{"compound": "In2Ga5Sb7", "space_group": "R3m", "method": "r²SCAN", "formation energy [eV per atom]": -0.21}